Calculated properties

Within r2SCAN+rVV10 with the gap of HSE06, with independent particles, Ag2In2TeS3 (C2) is found to have a film's extinction coefficient k at 193 nm of 1.65 and a film's refractive index n at 193 nm of 2.45.

Lu2Ir5InB2 (Cmmm) was studied in r2SCAN, with independent particles, where its film's extinction coefficient k at 193 nm equals 2.02, its film's refractive index n at 193 nm equals 2.24 and its thickness for an optical density of 3 at 193 nm equals 51 nm.

Within r2SCAN, with independent particles, orthorhombic As3SiTa4 (Pmm2) is found to have a film's extinction coefficient k at 193 nm of 2.59, a film's refractive index n at 193 nm of 2.43 and a thickness for an optical density of 3 at 193 nm of 40 nm.

Within r2SCAN with the gap of HSE06, with independent particles, tetragonal GaNbO6Sn (P-42_1m) is found to have a film's extinction coefficient k at 193 nm of 1.22 and a film's refractive index n at 193 nm of 2.09.